DFT results

Calculations on InMo4S8 [F-43m] with r2SCAN and PBEsol+U yield a centre of the most intense infrared absorption band of 277 1/cm, an intensity of the strongest IR band of 790 km/mol, a combined IR intensity of all vibrational modes of 1038 km/mol and a highest longitudinal-optic (LO) polar mode frequency of 457 1/cm.

With r2SCAN, we obtain for BaSr2Si3O9 [P-1] a centre of the most intense infrared absorption band of 974 1/cm, an intensity of the strongest IR band of 1066 km/mol, a combined IR intensity of all vibrational modes of 9171 km/mol and a highest longitudinal-optic (LO) polar mode frequency of 1093 1/cm.

With r2SCAN, we obtain for Mg2GeO4 [Pnma] a centre of the most intense infrared absorption band of 355 1/cm, an intensity of the strongest IR band of 509 km/mol, a combined IR intensity of all vibrational modes of 3773 km/mol and a highest longitudinal-optic (LO) polar mode frequency of 869 1/cm.

Calculations on Ba2ZrMoO6 [I4/mmm] with r2SCAN+U and HSE06 yield a centre of the most intense infrared absorption band of 505 1/cm, an intensity of the strongest IR band of 3706 km/mol, a combined IR intensity of all vibrational modes of 14233 km/mol and a highest longitudinal-optic (LO) polar mode frequency of 714 1/cm.

Calculations on BaTe2O6 [Cmcm] with r2SCAN yield a centre of the most intense infrared absorption band of 289 1/cm, an intensity of the strongest IR band of 1611 km/mol, a combined IR intensity of all vibrational modes of 7618 km/mol and a highest longitudinal-optic (LO) polar mode frequency of 800 1/cm.

With r2SCAN, we obtain for DyAsTe [Pnma] a centre of the most intense infrared absorption band of 133 1/cm, an intensity of the strongest IR band of 154 km/mol, a combined IR intensity of all vibrational modes of 504 km/mol and a highest longitudinal-optic (LO) polar mode frequency of 174 1/cm.

With r2SCAN, we obtain for Ga3AlO6 [R-3] a centre of the most intense infrared absorption band of 507 1/cm, an intensity of the strongest IR band of 2690 km/mol, a combined IR intensity of all vibrational modes of 7507 km/mol and a highest longitudinal-optic (LO) polar mode frequency of 759 1/cm.

With r2SCAN, we obtain for BaIn2O4 [Pnma] a centre of the most intense infrared absorption band of 314 1/cm, an intensity of the strongest IR band of 1317 km/mol, a combined IR intensity of all vibrational modes of 4840 km/mol and a highest longitudinal-optic (LO) polar mode frequency of 553 1/cm.